PbFCl-type BaFI / HSE06@PBE / computed bandgap: 4.8 eV
trigonal TaMoCO [P3m1, trigonal] / AM05 / mean atomic volume: 11 Å3/atom